- w-AlN, V$_{Al}$-V$_{N}$ pair, charge +3, spin 3/2, about Cs symmetry, nucleus: Al with 4 N at 1.87 to 1.89 Å, 1.89 Å from the atom with the most spin, mean of 2 alike, the lower in isotropic coupling's size of 2 such: DD-PBE0 on HSE06 geometries (remark: a state with opposed spins is lower; the ground state is unsure; the isotropic part lacks core polarization) ²⁷Al isotropic hyperfine coupling constant -9.23 MHz, b(²⁷Al) = (A$_∥$ − A$_{iso}$)/2 0.34 MHz
- sapphire (Al$_2$O$_3$), Cl$_{O}$-V$_{Al}$ pair, charge -1, spin 1/2, about C1 symmetry, nucleus: Al with 6 O at 1.82 to 1.99 Å, 1.93 Å from the atom with the most spin: HSE06 hybrid DFT (remark: the isotropic part lacks core polarization) ²⁷Al isotropic hyperfine coupling constant -22.3 MHz, b(²⁷Al) = (A$_∥$ − A$_{iso}$)/2 1.07 MHz